We ran r2SCAN on Ag₂AuGa₂ [C2/c] and found that its gold electric field gradient (Vzz) is 13.4 ×10²¹ V/m², its gold electric field gradient (EFG) asymmetry parameter is 0.52, its Au NQCC (absolute value) is 178 MHz and its highest nuclear quadrupole resonance frequency of gold is 92.7 MHz.
We ran r2SCAN on CaYIrO₆ [P-31c] and found that its iridium electric field gradient (Vzz) is 12.2 ×10²¹ V/m², its iridium electric field gradient (EFG) asymmetry parameter is 0.00, its Ir NQCC (absolute value) is 241 MHz and its highest nuclear quadrupole resonance frequency of iridium is 121 MHz.